First-principles data

Calculations on a neutral sulfur-on-hafnium antisite (S_Hf) in a sheet of Hf₂TiS₆ (hafnium titanium sulfide) (cell size N_atoms = 36) with DFT (PBEsol) (remark: doubtful) yield an electron affinity (EA) of 5.3 eV.
With HISS, we obtain for the (100) surface of Rb2AgAuH6 [I4/mmm] (5.8 Å film) an electron affinity (EA) of 1.4 eV.
With HSE06 hybrid DFT, we obtain for scheelite-type LiBiF₄(101) surface (9.6 Å thick) an electron affinity (EA) of 1.4 eV.
With r2SCAN meta-GGA, we obtain for the (110) surface of BaSrSi [F-43m] (13.6 Å film) an electron affinity (EA) of 2.5 eV.
Calculations on a free-standing 2D crystal of WMoSe₂Te₂ [C2/m] (1 monolayer) with r2SCAN+D3(BJ) (remark: doubtful) yield an electron affinity (EA) of 4.2 eV.
With r2SCAN+D3(BJ), we obtain for the (100) surface of BaZnTiSe4 [P4/nbm] (16.3 Å film) an electron affinity (EA) of 4.1 eV.
Calculations on a (010)-oriented surface of Ba₂ThCu₂S₅ (barium thorium copper sulfide) [C2/m] (8.1 Å thick) with HSE06 hybrid DFT yield an electron affinity (EA) of 2.5 eV.
With r2SCAN+D3(BJ)-ATM, we obtain for a (110)-oriented surface of BaMgGe (barium magnesium germanide) [P2₁3] (15.3 Å thick) an electron affinity (EA) of 2.1 eV.